First-principles data

Compound	Symmetry	Method	Heat of formation [eV/atom]
Zr<sub>12</sub>TiZn<sub>3</sub>	#123	DFT-r2SCAN	-0.1
RbYb(SO<sub>4</sub>)<sub>2</sub>	#13	DFT-r2SCAN	-2.2
Na<sub>2</sub>IrAgH<sub>6</sub>	#164	DFT-r2SCAN	-0.3
CsKMg2Bi2	P4mm	r2SCAN+rVV10	-0.6
C<sub>5</sub>H<sub>4</sub>N<sub>6</sub>O<sub>4</sub>	#29	r2SCAN+rVV10	0.0
LaCo<sub>2</sub>Zn	#160	DFT-r2SCAN	-0.1
Ta3Ru5B2	P4/mbm	DFT-r2SCAN	-0.6
SmHCl<sub>2</sub>	#160	r2SCAN+rVV10	-2.1